At the r2SCAN level, MgLa3O (space group Pm-3m) (+1% uniaxial strain along [001]) shows a mean density of states in a window of roughly ±0.2 eV centred on EF of 0.725 states/eV per atom, an E(ε) − E(0) of 0.643 meV per atom and a longitudinal stress in uniaxial tension (+) or compression (−) of 0.812 GPa.